Simulation summary

compound & space group & case & method & remark & result \\
\hline
Au$_2$ZnSb & R3m & - & HISS+SOC & - & density of states within about 0.2 eV of the Fermi energy 0.287 states/eV per atom; mean carrier speed at the Fermi energy 10.54 10⁵ m/s \\
PtAl3 & Pm-3m & - & mBEEF & - & density of states within about 0.2 eV of the Fermi energy 0.425 states/eV per atom; mean carrier speed at the Fermi energy 6.930 10⁵ m/s \\
NbWRuC & P$\bar{6}$m2 & - & hybrid DFT (HSE06) & - & density of states within about 0.2 eV of the Fermi energy 0.445 states/eV per atom \\
IrPt2 & I4/mmm & - & MS2 & - & density of states within about 0.2 eV of the Fermi energy 1.671 states/eV per atom; mean carrier speed at the Fermi energy 3.806 10⁵ m/s \\
MoTaC$_2$ & P6$_3$/mmc & lattice parameters set to MoVC$_2$ values & DFT (LDA) & - & density of states within about 0.2 eV of the Fermi energy 0.434 states/eV per atom \\
SnSiC & Cm & - & hybrid DFT (HSE06) & - & density of states within about 0.2 eV of the Fermi energy 0.220 states/eV per atom \\
Sr2PdCu & R3m & -1% biaxial strain in the (11-20) plane & r2SCAN+SOC & - & density of states within about 0.2 eV of the Fermi energy 0.648 states/eV per atom; mean carrier speed at the Fermi energy 4.888 10⁵ m/s; energy relative to the unstrained structure 0.934 meV atom⁻¹; mean in-plane stress σ$_∥$ (positive = tensile) -0.474 GPa \\
Y$_2$CoPdC & P4/mmm & - & hybrid DFT (HSE06) & - & density of states within about 0.2 eV of the Fermi energy 0.364 states/eV per atom \\
NbTiN2 & Pmc21 & - & AM05 & - & density of states within about 0.2 eV of the Fermi energy 0.601 states/eV per atom \\
Ge$_2$SiC & Pmm2 & (001) biaxial strain, ε$_∥$ = +3%, ε$_⊥$ = 0 & DFT (PBEsol) & - & density of states within about 0.2 eV of the Fermi energy 0.228 states/eV per atom; mean carrier speed at the Fermi energy 8.778 10⁵ m/s; Drude plasma energy ħω_p averaged over directions 5.509 eV; product of resistivity and electron mean free path, averaged over directions 15.51 10⁻¹⁶ Ω m² \\
YScAl$_6$ & P$\bar{6}$m2 & - & PBEsol+SOC & - & density of states within about 0.2 eV of the Fermi energy 0.379 states/eV per atom \\
NbVN & P31m & - & hybrid DFT (HSE06) & - & density of states within about 0.2 eV of the Fermi energy 0.316 states/eV per atom \\
RuCo$_2$Ni$_2$ & R$\bar{3}$m & - & DFT (LDA) & - & density of states within about 0.2 eV of the Fermi energy 1.330 states/eV per atom; DOS spin polarization near E$_F$ -35.98 %; max. atomic spin moment m$_s$ 1.589 μB \\
Ca$_2$MgPd$_2$ & Immm & (001) biaxial strain, ε$_∥$ = +2.4%, ε$_⊥$ = 0 & DFT (LDA) & - & density of states within about 0.2 eV of the Fermi energy 0.414 states/eV per atom; energy relative to the unstrained structure 13.14 meV atom⁻¹; mean in-plane stress σ$_∥$ (positive = tensile) 3.855 GPa \\
Mo$_4$PdSi$_5$ & P4/mmm & lattice parameters set to Ru$_4$PdSi$_5$ values & hybrid DFT (HSE06) & doubtful & density of states within about 0.2 eV of the Fermi energy 0.709 states/eV per atom \\
L12 Pt$_3$Ag & Pm$\bar{3}$m & - & hybrid DFT (HSE06) & - & density of states within about 0.2 eV of the Fermi energy 0.666 states/eV per atom \\
MnZn2CoSe4 & P-42m & -0.75% uniaxial strain along [001] & PBEsol+SOC & - & density of states within about 0.2 eV of the Fermi energy 0.687 states/eV per atom; max. atomic spin moment m$_s$ 3.992 μB; maximum absolute m$_{orb}$ over all atomic sites 0.227 μB \\
Ge$_5$C$_3$ & Cm & under biaxial strain of -1% in the (001) plane & GFN1-xTB (tight binding) & - & density of states within about 0.2 eV of the Fermi energy 0.170 states/eV per atom; energy relative to the unstrained structure 1.214 meV atom⁻¹; mean in-plane stress σ$_∥$ (positive = tensile) -0.815 GPa \\
Ag$_2$Zn$_5$Al & I4/mmm & - & OFR2 & - & density of states within about 0.2 eV of the Fermi energy 0.316 states/eV per atom \\
Y$_2$CoZnC & P4/mmm & - & optB88-vdW & - & density of states within about 0.2 eV of the Fermi energy 0.636 states/eV per atom \\
Zr2PtAl3 & P3m1 & - & r2SCAN-L & - & density of states within about 0.2 eV of the Fermi energy 0.724 states/eV per atom \\
TiW$_2$Ir & P4$_2$/mmc & - & TASK & - & density of states within about 0.2 eV of the Fermi energy 0.810 states/eV per atom \\
ordered Sr$_{0.5}$Ca$_{0.5}$RuGe & P4mm & - & AM05 & - & density of states within about 0.2 eV of the Fermi energy 0.376 states/eV per atom \\
ScAlGa & I4/mmm & - & DFT (PBEsol) & - & density of states within about 0.2 eV of the Fermi energy 0.507 states/eV per atom; Voigt–Reuss–Hill shear modulus 47.74 GPa; Young's modulus (Voigt–Reuss–Hill average) 121.2 GPa; C$_{11}$ 141.3 GPa; C$_{12}$ 81.46 GPa; C$_{13}$ 36.09 GPa \\